r2SCAN+rVV10 predicts that PdMg4Y (Pmma, No. 51) has a formation energy of -0.3 eV/atom.
r2SCAN meta-GGA predicts that NiIr2Si (I4/mcm, No. 140) has a formation energy of -0.4 eV/atom.